Simulation summary

We ran r2SCAN+rVV10 on Hf(NEtMe)4 adsorbed on Ru(0001), with a quarter layer of O in hcp hollows (2×2) (coverage 0.57 per nm², intact) and found that its net Bader charge on the adsorbate is 0.46 e and its work function change on adsorption is -1.57 eV.

We ran HSE06 hybrid DFT on an N vacancy with added F near the interface of pseudomorphic Al0.25Ga0.75N on GaN(0001) (1.6 Å from the Al0.25Ga0.75N/Ga-face GaN(0001) interface (interface 1), on the GaN side) (remark: one site in one model; a metastable level; this method missed its lab check) and found that its transition level above valence band of GaN (+2/+1) is 2.90 eV and its transition level above valence band of GaN (+1/0) is 2.45 eV.

When the reaction of the H2F3⁻ anion with Si(OH)3–OSiH3 (model compound for SiO2) that cleaves the Si–O linkage in water (microsolvated by 3 extra waters, 1 mol/L etchant, associative route) is calculated with LC-ωPBE-D3(BJ)/SMD//B3LYP-D4 (remark: this method missed its lab check), the Gibbs energy of the reactant complex relative to the separated reactants (25 °C) is 15.7 kJ/mol, the Gibbs energy of the first transition state relative to the separated reactants (Si-F forms and H transfer, 25 °C) is 55.8 kJ/mol, the Gibbs energy of the first intermediate relative to the separated reactants (adduct, 25 °C) is 29.5 kJ/mol, the Gibbs energy of the second transition state relative to the separated reactants (H transfer, 25 °C) is 37.7 kJ/mol, the Gibbs energy of the second intermediate relative to the separated reactants (adduct, 25 °C) is 35.3 kJ/mol and the Gibbs energy of the third transition state relative to the separated reactants (H transfer, 25 °C) is 44.3 kJ/mol.

We ran r2SCAN+rVV10 on F/α-Al2O3(0001) (bare surface) (surface coverage 0.73 /nm²) (remark: the gap nearly closes, so it's sensitive to the cell and method) and found that its deformation energy of the surface is 1.19 eV, its interaction energy of the deformed adsorbate and surface is -4.60 eV, its nonlocal dispersion term of the adsorption energy is -0.03 eV, its zero-point energy change on adsorption is 0.06 eV and its highest harmonic wavenumber of the adsorbate is 837 cm-1.

We ran HSE06-D3(BJ)//r2SCAN+rVV10 on the reaction NH3(g) → NH2* + H* (dissociative adsorption) at neighbouring atoms of two dimers in one row (bare Si and bare Si) on otherwise H-covered Si(001)-2×1 (2.36 nm² cell) (remark: r2SCAN+rVV10 missed its lab check on barriers) and found that its activation barrier (from the adsorbed state) is 0.50 eV, its transition-state energy (relative to the separated reactants) is -0.89 eV and its reverse barrier is 1.57 eV.

We ran r2SCAN-D4/SMD//B3LYP-D4 with no outer waters on the aqueous conversion of [HfCl(OH)(H2O)6]²⁺ (dodecahedral, singlet) to [HfCl(OH)(H2O)4]²⁺ (octahedral, singlet) (H₂O(l) used to balance the equation) (remark: not checked against measurements) and found that its standard Gibbs energy change at 25 °C is 10.8 kJ/mol.

When a hafnium dopant on a zinc site in wurtzite ZnO (space group #186) (+2 charge state, excluding phonon scattering by free carriers, isotropic average) is calculated with r2SCAN + T-matrix and Boltzmann transport (remark: this method missed its lab check on dopants that give free carriers; the defect's scattering is probably a little low; the change in the bonds probably reaches beyond the atoms calculated), the lattice thermal conductivity at 300 K (1e17 defects/cm³) is 48.0 W/(m K), the lattice thermal conductivity at 300 K (1e18 defects/cm³) is 47.1 W/(m K), the lattice thermal conductivity at 300 K (1e19 defects/cm³) is 41.5 W/(m K), the lattice thermal conductivity at 300 K (1e20 defects/cm³) is 24.9 W/(m K) and the lattice thermal conductivity at 300 K (1e21 defects/cm³) is 8.43 W/(m K).

We ran r2SCAN+rVV10 on the band of the Al-O stretch of OH bonded to Al (one mode per cell) on (10-10) face of AlN whose topmost Al atoms each carry one OH and whose topmost N atoms each carry one H (0.9 nm² surface cell) (remark: not checked against measurements) and found that its infrared intensity (per cell, field normal to the surface) is 410 km/mol.